{"formula": "Ru7Ir5", "sg": "P3m1, No. 156", "xc": "PET-MAD-S 1.6 (machine-learned potential)", "formation enthalpy [eV per atom]": -0.03}
{"formula": "Sc3Rh", "sg": "Pnma, No. 62", "case": "Ti at the Sc position (Ti_Sc) (12-fold site), substitution level 1/24", "xc": "DFT-HSE06", "substitution energy [eV]": 0.65}
{"formula": "AgInGeS4", "sg": "I-4", "case": "Cl substituting for S, 1 in 20", "xc": "DFT-HSE06", "theoretical largest gap near E_F [eV]": 1.212, "theoretical E_LUMO − E_HOMO [eV]": 1.212, "total magnetic moment per cell [μB]": 1, "largest atomic spin magnetic moment [μB]": 0.239}
{"formula": "Sc5CN4", "sg": "I4/m, No. 87", "xc": "PET-OMAD-S (machine-learned potential)", "elastic tensor component C44 [GPa]": 129.7, "Hill-averaged Poisson ratio": 0.215, "aggregate compressional wave velocity V_P [km s⁻¹]": 9.317, "transverse wave speed c_T in a polycrystalline solid [km s⁻¹]": 5.614, "Debye temperature derived from elastic moduli [K]": 822.1}
{"formula": "Au2Ag8In (110)", "sg": "C2/m, No. 12", "case": "film 7.9 angstroms in thickness", "xc": "DFT-HSE06", "remark": "doubtful", "density of states within about 0.2 eV of the Fermi energy [states/eV per atom]": 0.285}
{"formula": "Pd6NiIn5 (001)", "sg": "Immm, No. 71", "case": "film 12.9 angstroms in thickness", "xc": "DFT-r2SCAN", "γ_surf [J/m^2]": 0.85}
{"formula": "Ca3SnPb2Hg3O6Cl6", "sg": "Cm, No. 8", "xc": "DFT-r2SCAN", "formation enthalpy [eV per atom]": -1.73}
{"formula": "Fe2Si", "sg": "P4/mmm, No. 123", "xc": "DFT-PBEsol", "net spin moment [μB/atom]": 0.73}
{"formula": "Ca2IrRhZn4", "sg": "Amm2", "xc": "DFT-PBEsol", "formation enthalpy [eV per atom]": -0.34}
{"formula": "Cd2Zn3S2Te3", "sg": "Cm", "xc": "HSE12s", "theoretical largest gap near E_F [eV]": 0.998, "theoretical E_LUMO − E_HOMO [eV]": 0.998}
{"formula": "Mg2ZrTi (110)", "sg": "P4mm, No. 99", "case": "film 8.4 angstroms in thickness", "xc": "DFT-r2SCAN", "γ_surf [J/m^2]": 1.36}
{"formula": "SnGe3Te4", "sg": "Cmc2_1, No. 36", "xc": "rev-vdW-DF2", "ρ [g/cc]": 6.039, "average nearest-neighbour interatomic distance [Å]": 2.811, "length of lattice vector a [Å]": 8.566, "b-axis lattice constant [Å]": 9.136, "lattice parameter c [Å]": 11.90, "average nearest-neighbor distance around Sn (CN = 3) [Å]": 3.018}